{"formula": "gaseous MoO2(OMe)2", "case": "name: dimethoxodioxomolybdenum", "xc": "binary-encounter-Bethe (BEB) theory on G0W0 levels//ωB97X-D3(BJ)", "remark": "not checked against measurements", "total EI cross section (100 eV) [Å²]": 16.8, "total EI cross section (200 eV) [Å²]": 14.1, "total EI cross section (500 eV) [Å²]": 8.70, "total EI cross section (1000 eV) [Å²]": 5.37}
{"formula": "gaseous Bi(OH)3", "case": "name: trihydroxobismuth", "xc": "binary-encounter-Bethe (BEB) theory on G0W0 levels//ωB97X-D3(BJ)", "remark": "not checked against measurements", "total EI cross section (100 eV) [Å²]": 10.3, "total EI cross section (200 eV) [Å²]": 8.53, "total EI cross section (500 eV) [Å²]": 5.17, "total EI cross section (1000 eV) [Å²]": 3.17}
{"formula": "gaseous CrCl3", "case": "name: chromium trichloride", "xc": "binary-encounter-Bethe (BEB) theory on G0W0 levels//ωB97X-D3(BJ)", "remark": "not checked against measurements", "total EI cross section (100 eV) [Å²]": 12.9, "total EI cross section (200 eV) [Å²]": 10.3, "total EI cross section (500 eV) [Å²]": 6.13, "total EI cross section (1000 eV) [Å²]": 3.74}
{"formula": "gaseous YCl3(NMe3)", "case": "name: trichloro(trimethylamine)yttrium", "xc": "binary-encounter-Bethe (BEB) theory on G0W0 levels//ωB97X-D3(BJ)", "remark": "not checked against measurements", "total EI cross section (100 eV) [Å²]": 24.6, "total EI cross section (200 eV) [Å²]": 19.2, "total EI cross section (500 eV) [Å²]": 11.1, "total EI cross section (1000 eV) [Å²]": 6.69}
{"formula": "gaseous SO2(OH)", "case": "name: hydroxodioxosulfur", "xc": "binary-encounter-Bethe (BEB) theory on G0W0 levels//ωB97X-D3(BJ)", "remark": "not checked against measurements", "total EI cross section (100 eV) [Å²]": 7.48, "total EI cross section (200 eV) [Å²]": 6.46, "total EI cross section (500 eV) [Å²]": 4.05, "total EI cross section (1000 eV) [Å²]": 2.52}
{"formula": "gaseous AlCl3(SMe2)", "case": "name: trichloro(dimethyl sulfide)aluminium", "xc": "binary-encounter-Bethe (BEB) theory on G0W0 levels//ωB97X-D3(BJ)", "remark": "not checked against measurements", "total EI cross section (100 eV) [Å²]": 21.5, "total EI cross section (200 eV) [Å²]": 16.5, "total EI cross section (500 eV) [Å²]": 9.36, "total EI cross section (1000 eV) [Å²]": 5.59}